Calculations on the Pb2SnTiO6 (100) surface [I4/m] (11.4 Å film) with HSE06 yield an electron affinity of 3.56 eV.

With vdW-DF-cx, we obtain for the (010) surface of TiGeO4 [Cmmm] (16.1 Å film) an electron affinity of 6.67 eV.

With PBE, we obtain for the ordered Hf0.5Ti0.5O2 (100) surface [C2/m] (6.1 Å film) an electron affinity of 3.59 eV.

With PBEsol, we obtain for the Pb3Sn2SeTe4 (100) surface [I4mm] (6.7 Å film) an electron affinity of 4.19 eV.

Calculations on the (010) surface of GaAl3As4 [Cm] (6.0 Å film) with HSE06@PBE yield an electron affinity of 4.23 eV.

With PBEsol, we obtain for the Ga3PAsSb (010) surface [Cm] (4.1 Å film) an electron affinity of 3.76 eV.

Calculations on the WTeO6 (10-10) surface [R-3] (4.4 Å film) with PBE yield an electron affinity of 7.55 eV.

With LDA, we obtain for a two-dimensional crystal of ordered SnSe1.25S0.75 [Cm] (3 layers) (remark: doubtful) an electron affinity of 5.51 eV.

Calculations on the zinc tungsten oxide (001) surface [P2/c] (10.0 Å film) with HSE06@PBE yield an electron affinity of 3.83 eV.

Calculations on the (001) surface of LuTaO4 [P2/c] (10.5 Å film) with PBE yield an electron affinity of 2.96 eV.

Calculations on the B1 lead(II) telluride (001) surface (12.9 Å film) with WC yield an electron affinity of 3.63 eV. In experiments on PbTe (Fm-3m), the electron affinity is 4.6 eV.

Calculations on a two-dimensional crystal of anhydrous lithium hydroxide [P4/nmm] (2 layers) with PBEsol+D3(BJ) yield an electron affinity of 1.01 eV.